Calculated properties

TaW2Se4Te2 in P3m1 by r²SCAN+rVV10 → volume 23 Å³/atom